Crystal; Symmetry; Case; Theory; Remark; Result
aqueous conversion of [Hf(C4H4O6)(H2O)6]²⁺ (square antiprismatic, singlet, ligand bound by 1 alcohol O and 1 carboxyl O, protonated at alcohol O and carboxyl O) to [Hf(C4H4O6)(H2O)5]²⁺ (dodecahedral, singlet, ligand bound by 1 alcohol OH and 2 carboxyl O, protonated at alcohol O and coordinated alcohol O); -; "balanced by liquid water; ligand, in any protonation state: L-tartrate"; PBE0-D3(BJ)/SMD//B3LYP-D4 with no outer waters; not checked against measurements; standard Gibbs free energy change at 25 °C 2.0 kJ mol⁻¹
cubic AlNi; Pm-3m, cubic; free-standing (110) nanofilm (thickness 1.82 nm), 9 layers of atoms, upper face decorated with ordered fluorine adatoms (8.6 nm⁻²), J ∥ [001], T = 300 K; PBEsol on rescaled r²SCAN geometries; not checked against measurements; "ballistic electrical conductance per unit transverse length 20.7 G₀/nm; Sharvin conductance per unit cross section G_Sh/A 0.879 ×10¹⁵ S/m²; ratio of ballistic conductance per cross-sectional area to that of the bulk 0.884; σ/σ_bulk (same constant τ) 0.671; G_bal/G_bal,clean along the same crystal direction 0.876"
Si–N bond-breaking step in wet etching of silicon nitride by aqueous F⁻ (Si(OH)-NH at one corner of a Si4(NH)6 cage cluster, H at the others); -; explicit solvation by 3 further H2O, 1 mol dm⁻³ etchant, by an associative mechanism; PBE0-D3(BJ)/SMD//B3LYP-D4; this method missed its lab check; "G_rel of the reactant complex (RC) at 25 °C, with the infinitely separated reactants set to zero 9.5 kJ mol⁻¹; G(TS1) − G(separated reactants) for Si–F formation at 25 °C 47.6 kJ mol⁻¹; relative free energy ΔG of the adduct IM1 at 25 °C (separated reactants taken as zero) 33.4 kJ mol⁻¹; Gibbs free energy change from the isolated reactants to the second transition state (hydrogen transfer) at 25 °C 46.1 kJ mol⁻¹; free energy of intermediate 2 (an adduct) with respect to the isolated reactants at 25 °C 41.1 kJ mol⁻¹; G(TS3, Si-N breaking) − ΣG(isolated reactants) at 25 °C 46.0 kJ mol⁻¹"
two-atom system of uncharged Pd and Au in free space; -; lowest state found, referenced to the free atoms; scalar-relativistic CCSD(T); not checked against measurements; "pair interaction energy at an interatomic distance of 1 Å 281.4 eV; pair interaction energy at an interatomic distance of 1.1 Å 180.1 eV; pair interaction energy at an interatomic distance of 1.2 Å 116.5 eV; pair interaction energy at an interatomic distance of 1.3 Å 76.00 eV; pair interaction energy at an interatomic distance of 1.4 Å 48.73 eV; pair interaction energy at an interatomic distance of 1.5 Å 31.01 eV"
clean RuAl(110); -; Al atom (bonded to O and 2 C, and to 2 Ru of the surface) of intact adsorbed AlMe2(OiPr), at a coverage of 1.00/nm²; PBEsol ΔSCF on r²SCAN+rVV10 geometries; "its lab check passed, but had no case like this; at best metastable, as a reacted form is lower"; binding energy offset of the aluminum 2p3/2 photoemission peak from the substrate's own peak 1.00 eV
fluorine-on-oxygen substitutional defect in amorphous indium-gallium-zinc oxide (In:Ga:Zn molar ratio of 1:3:6); -; oxygen position formerly bound to two zinc atoms at 1.92 and 1.97 Å, gallium at 2.03 Å and indium at 2.23 Å; DD-PBE0; "a learned potential made the glass; not checked against measurements; one site in one model; a lower form of another sort isn't counted"; reaction energy ΔE for V_O (charge 0) + ½F2 → filled site (charge +1) with E_F at the conduction band minimum (negative if favourable) -3.67 eV
hydroxylated tetragonal SrTiO3(001), SrO-ended, with 3.3 OH that bridge two Sr and 3.3 lattice OH per nm²; -; band of the O-H stretch of hydrogen-bonded OH bonded to two Sr and Ti (4 modes per cell), 1.2 nm² cell; rev-vdW-DF2; the real surface's full reconstruction is left out; average length of the bonds undergoing the stretching vibration 1.024 Å
AlCl3 adsorbed on the α-quartz SiO2(0001) surface bearing 9.7 F atoms per nm²; -; 0.70 intact molecules per nm²; ωB97M-V//r²SCAN+rVV10; "not checked against measurements; counts from the monomer, though the vapour can be largely dimers"; adsorption energy (negative if bound) -0.68 eV
O* on a-Al2O3, OH density 7.2 nm⁻²; -; surface coverage 0.90 /nm²; r²SCAN+rVV10; "one small patch, and a learned potential made the glass; the surface is metastable, as it has a lower form; at best metastable, as a reacted form is lower in r2SCAN+rVV10; a bond of the surface opens"; "shortest bond length between an O atom of the adsorbate and an Al atom of the surface 1.93 Å; minimum O–O bond length, adsorbate to surface 1.49 Å; shortest H···O hydrogen-bond distance (surface O-H donor) 1.44 Å"
one Ag atom on free-standing pristine graphene, at 2% biaxial tension; -; -; r²SCAN+rVV10; this method missed its lab check; "adsorption energy at the most stable site, relative to the isolated atom (positive = bound) 0.28 eV; saddle-point energy for passing through, measured from the free-atom limit 10.67 eV; most favorable site energy measured from bulk silver 2.88 eV; E_f of the penetration transition state (μ_Ag = bulk Ag) 13.83 eV"
reaction SiCl* + H* → HCl* + Si* on Si-terminated tetragonal MoSi2(112) precovered with 14.5 O per nm²; -; 1.24 nm² surface supercell; rev-vdW-DF2; "not checked against measurements; the surface itself rearranges; the layer rearranges into a higher form than its reference, and a lower one may exist; the layer has a lower arrangement that the search missed; may include a further rebuilding of the surface"; reaction energy with each species adsorbed separately 2.60 eV
gas-phase dissociation MoOCl(OEt) → MoO(OEt) + Cl; -; -; CCSD(T)//ωB97X-D3(BJ); "not checked against measurements; some of this molecule's thresholds have a large triples correction"; BDE at 0 K 4.29 eV
wurtzite ZnO alloyed with Sr at 4.17% of the cation sites; -; fully relaxed, single Zn46Sr2O48 SQS; DFT-LDA; the same calculation in r2SCAN+rVV10 missed its lab check; "high-frequency dielectric constant perpendicular to the c axis 4.92; high-frequency dielectric constant parallel to the c axis 4.98"
Pd_5/(2×2)-O/Ru(0001) (θ_O = 0.25 ML, O at hcp sites); -; lowest-energy isomer identified, without surface reaction; r²SCAN+rVV10; "this method missed its lab check; a larger cell may hold a lower, longer shape; rests on an intact structure that is metastable against reacting with the surface; the slab's magnetism may be an artefact; this method wrongly makes the bulk metal magnetic"; excess energy per atom relative to the bulk metal 0.52 eV
gas-phase reaction e + GaH3 → GaH2 + H⁺ + 2e; -; -; CCSD(T)//ωB97X-D3(BJ); not checked against measurements; E_th (thermochemical, 0 K) 17.04 eV
H-covered GaN(0001)-2×2 with N adatoms; -; neutral Al atom on Ga's site, 1.05 nm² cell; r²SCAN+rVV10; this method missed its lab check; "segregation energy from the fifth atomic layer to the top atomic layer (a covered site) (negative if favourable) 0.42 eV; segregation energy from the fifth atomic layer to the top atomic layer (a site that bears an adatom) (negative if favourable) 0.20 eV; segregation energy E_seg in the third atomic layer relative to the fifth (negative if favourable) -0.02 eV"